Task: estimate the DFT (PBEsol) result for Sn₄Te₃Se (Pm-3m) (remark: doubtful: the cell and its end members may not have kept one structure).
Answer: energy relative to the composition-weighted average of SnTe and SnSe in their Fm-3m forms 22.85 meV per atom